Crystal & Symmetry & Case & Method & Remark & Result & lab value \\
\hline
CsCuO & I4/mmm & temperature: 300 & hybrid DFT (HSE06) & - & lattice thermal conductivity in its best direction at 300 K by the Boltzmann equation in HSE06 0.91 W/(m K); mean lattice thermal conductivity with one isotope of each element at 300 K by the Boltzmann equation in HSE06 0.88 W/(m K); share of the heat-carrying phonons' scattering that is by four-phonon collisions at 300 K by the Boltzmann equation in HSE06 15.0 %; free path beyond which half of the heat is carried at 300 K by the Boltzmann equation in HSE06 9.1 nm; lattice thermal conductivity along a at 300 K by the Boltzmann equation in HSE06 0.86 W/(m K); lattice thermal conductivity along b at 300 K by the Boltzmann equation in HSE06 0.86 W/(m K) & - \\
ordered Mg$_{0.5}$Zn$_{0.5}$S & P$\bar{4}$m2 & temperature: 300 & hybrid DFT (HSE06) & - & lattice thermal conductivity in its best direction at 300 K by the Boltzmann equation in HSE06 18.75 W/(m K); mean lattice thermal conductivity with one isotope of each element at 300 K by the Boltzmann equation in HSE06 18.45 W/(m K); share of the heat-carrying phonons' scattering that is by four-phonon collisions at 300 K by the Boltzmann equation in HSE06 9.3 %; free path beyond which half of the heat is carried at 300 K by the Boltzmann equation in HSE06 91.4 nm; lattice thermal conductivity along a at 300 K by the Boltzmann equation in HSE06 18.75 W/(m K); lattice thermal conductivity along b at 300 K by the Boltzmann equation in HSE06 18.75 W/(m K) & - \\
Y$_{5}$NbMo$_{2}$O$_{16}$ & P2/c & temperature: 300 & hybrid DFT (HSE06) & - & lattice thermal conductivity in its best direction at 300 K by the Boltzmann equation in HSE06 2.45 W/(m K); mean lattice thermal conductivity with one isotope of each element at 300 K by the Boltzmann equation in HSE06 1.95 W/(m K); share of the heat-carrying phonons' scattering that is by four-phonon collisions at 300 K by the Boltzmann equation in HSE06 7.0 %; free path beyond which half of the heat is carried at 300 K by the Boltzmann equation in HSE06 7.0 nm; lattice thermal conductivity along a at 300 K by the Boltzmann equation in HSE06 2.03 W/(m K); lattice thermal conductivity along b at 300 K by the Boltzmann equation in HSE06 1.62 W/(m K) & - \\
La$_{3}$Bi$_{2}$ThHO$_{3}$ & Pmm2 & temperature: 300 & hybrid DFT (HSE06) & - & lattice thermal conductivity in its best direction at 300 K by the Boltzmann equation in HSE06 5.70 W/(m K); mean lattice thermal conductivity with one isotope of each element at 300 K by the Boltzmann equation in HSE06 4.38 W/(m K); share of the heat-carrying phonons' scattering that is by four-phonon collisions at 300 K by the Boltzmann equation in HSE06 8.0 %; free path beyond which half of the heat is carried at 300 K by the Boltzmann equation in HSE06 22.5 nm; lattice thermal conductivity along a at 300 K by the Boltzmann equation in HSE06 5.70 W/(m K); lattice thermal conductivity along b at 300 K by the Boltzmann equation in HSE06 5.40 W/(m K) & - \\
InAlN2 & I-42d & temperature: 300 & hybrid DFT (HSE06) & - & lattice thermal conductivity in its best direction at 300 K by the Boltzmann equation in HSE06 60.89 W/(m K); mean lattice thermal conductivity with one isotope of each element at 300 K by the Boltzmann equation in HSE06 59.05 W/(m K); share of the heat-carrying phonons' scattering that is by four-phonon collisions at 300 K by the Boltzmann equation in HSE06 3.0 %; free path beyond which half of the heat is carried at 300 K by the Boltzmann equation in HSE06 427.4 nm; lattice thermal conductivity along a at 300 K by the Boltzmann equation in HSE06 60.89 W/(m K); lattice thermal conductivity along b at 300 K by the Boltzmann equation in HSE06 60.89 W/(m K) & - \\
SbBO$_{4}$ & I4$_{1}$/amd & temperature: 300 & hybrid DFT (HSE06) & - & lattice thermal conductivity in its best direction at 300 K by the Boltzmann equation in HSE06 28.58 W/(m K); mean lattice thermal conductivity with one isotope of each element at 300 K by the Boltzmann equation in HSE06 24.28 W/(m K); share of the heat-carrying phonons' scattering that is by four-phonon collisions at 300 K by the Boltzmann equation in HSE06 2.6 %; free path beyond which half of the heat is carried at 300 K by the Boltzmann equation in HSE06 66.7 nm; lattice thermal conductivity along a at 300 K by the Boltzmann equation in HSE06 21.82 W/(m K); lattice thermal conductivity along b at 300 K by the Boltzmann equation in HSE06 21.82 W/(m K) & - \\
ZnGeN2 & P-4m2 & temperature: 300, grain: 20 & hybrid DFT (HSE06) & - & lattice thermal conductivity in its best direction at 300 K by the Boltzmann equation in HSE06 81.97 W/(m K); mean lattice thermal conductivity with one isotope of each element at 300 K by the Boltzmann equation in HSE06 90.33 W/(m K); share of the heat-carrying phonons' scattering that is by four-phonon collisions at 300 K by the Boltzmann equation in HSE06 3.2 %; free path beyond which half of the heat is carried at 300 K by the Boltzmann equation in HSE06 271.4 nm; lattice thermal conductivity along a at 300 K by the Boltzmann equation in HSE06 81.97 W/(m K); lattice thermal conductivity along b at 300 K by the Boltzmann equation in HSE06 81.97 W/(m K) & - \\
ZnAlON & Pca2$_{1}$ & - & hybrid DFT (HSE06) & - & lattice thermal conductivity in its best direction at 300 K by the Boltzmann equation in HSE06 32.31 W/(m K) & - \\
LiZn2GaO4 & I-42m & temperature: 300 & hybrid DFT (HSE06) & - & lattice thermal conductivity in its best direction at 300 K by the Boltzmann equation in HSE06 28.74 W/(m K); mean lattice thermal conductivity with one isotope of each element at 300 K by the Boltzmann equation in HSE06 26.18 W/(m K); share of the heat-carrying phonons' scattering that is by four-phonon collisions at 300 K by the Boltzmann equation in HSE06 6.6 %; free path beyond which half of the heat is carried at 300 K by the Boltzmann equation in HSE06 98.8 nm; lattice thermal conductivity along a at 300 K by the Boltzmann equation in HSE06 22.45 W/(m K); lattice thermal conductivity along b at 300 K by the Boltzmann equation in HSE06 22.45 W/(m K) & - \\
kyanite (Al$_{2}$SiO$_{5}$) & - & temperature: 300 & hybrid DFT (HSE06) & - & lattice thermal conductivity in its best direction at 300 K by the Boltzmann equation in HSE06 25.29 W/(m K); mean lattice thermal conductivity with one isotope of each element at 300 K by the Boltzmann equation in HSE06 22.09 W/(m K); share of the heat-carrying phonons' scattering that is by four-phonon collisions at 300 K by the Boltzmann equation in HSE06 2.2 %; free path beyond which half of the heat is carried at 300 K by the Boltzmann equation in HSE06 82.0 nm; lattice thermal conductivity along a at 300 K by the Boltzmann equation in HSE06 20.42 W/(m K); lattice thermal conductivity along b at 300 K by the Boltzmann equation in HSE06 22.86 W/(m K) & thermal conductivity = 14.18 W/(m K) (kyanite, 295 K) \\
KAuO2 & Pmmm & temperature: 300 & hybrid DFT (HSE06) & - & lattice thermal conductivity in its best direction at 300 K by the Boltzmann equation in HSE06 26.33 W/(m K); mean lattice thermal conductivity with one isotope of each element at 300 K by the Boltzmann equation in HSE06 9.92 W/(m K); share of the heat-carrying phonons' scattering that is by four-phonon collisions at 300 K by the Boltzmann equation in HSE06 19.5 %; free path beyond which half of the heat is carried at 300 K by the Boltzmann equation in HSE06 16.1 nm; lattice thermal conductivity along a at 300 K by the Boltzmann equation in HSE06 1.54 W/(m K); lattice thermal conductivity along b at 300 K by the Boltzmann equation in HSE06 1.78 W/(m K) & - \\
MgNiO$_{2}$ & P4/mmm & temperature: 300 & hybrid DFT (HSE06) & without scattering by spins & lattice thermal conductivity in its best direction at 300 K by the Boltzmann equation in HSE06 44.41 W/(m K); mean lattice thermal conductivity with one isotope of each element at 300 K by the Boltzmann equation in HSE06 45.53 W/(m K); lattice thermal conductivity along a at 300 K by the Boltzmann equation in HSE06 44.41 W/(m K); lattice thermal conductivity along b at 300 K by the Boltzmann equation in HSE06 44.41 W/(m K); lattice thermal conductivity along c at 300 K by the Boltzmann equation in HSE06 40.93 W/(m K) & - \\
PtSnO4 & P-421m & - & hybrid DFT (HSE06) & - & lattice thermal conductivity in its best direction at 300 K by the Boltzmann equation in HSE06 43.45 W/(m K) & - \\
CaCo$_{2}$MnO$_{6}$ & Cm & temperature: 300 & hybrid DFT (HSE06) & without scattering by spins & lattice thermal conductivity in its best direction at 300 K by the Boltzmann equation in HSE06 42.32 W/(m K); mean lattice thermal conductivity with one isotope of each element at 300 K by the Boltzmann equation in HSE06 30.59 W/(m K); lattice thermal conductivity along a at 300 K by the Boltzmann equation in HSE06 42.31 W/(m K); lattice thermal conductivity along b at 300 K by the Boltzmann equation in HSE06 39.31 W/(m K); lattice thermal conductivity along c at 300 K by the Boltzmann equation in HSE06 11.61 W/(m K) & - \\
WO$_{3}$ & Pc & temperature: 300 & hybrid DFT (HSE06) & - & lattice thermal conductivity in its best direction at 300 K by the Boltzmann equation in HSE06 6.30 W/(m K); mean lattice thermal conductivity with one isotope of each element at 300 K by the Boltzmann equation in HSE06 4.23 W/(m K); share of the heat-carrying phonons' scattering that is by four-phonon collisions at 300 K by the Boltzmann equation in HSE06 7.6 %; free path beyond which half of the heat is carried at 300 K by the Boltzmann equation in HSE06 9.2 nm; lattice thermal conductivity along a at 300 K by the Boltzmann equation in HSE06 6.30 W/(m K); lattice thermal conductivity along b at 300 K by the Boltzmann equation in HSE06 3.01 W/(m K) & - \\
KCaVO$_{4}$ & P2$_{1}$/c & temperature: 300 & hybrid DFT (HSE06) & - & lattice thermal conductivity in its best direction at 300 K by the Boltzmann equation in HSE06 0.93 W/(m K); mean lattice thermal conductivity with one isotope of each element at 300 K by the Boltzmann equation in HSE06 0.82 W/(m K); share of the heat-carrying phonons' scattering that is by four-phonon collisions at 300 K by the Boltzmann equation in HSE06 42.2 %; free path beyond which half of the heat is carried at 300 K by the Boltzmann equation in HSE06 5.5 nm; lattice thermal conductivity along a at 300 K by the Boltzmann equation in HSE06 0.89 W/(m K); lattice thermal conductivity along b at 300 K by the Boltzmann equation in HSE06 0.76 W/(m K) & - \\